formula  symmetry  case  method  density of states within about 0.4 eV of the Fermi energy [states/eV per atom]
LaNi2Si2  P4/nmm, tetragonal  -  rVV10  0.644
Nb14VPt  P4/mmm, tetragonal  -  HSE06  0.912
Nb6Mo5Rh  C2/m, monoclinic  neutral antisite rhodium on the molybdenum sublattice (RhMo) (site 2 of 3), 24-atom cell  HSEsol  0.395
Ag6ZnO8  Fm-3m, cubic  -  GGA-PBEsol  0.458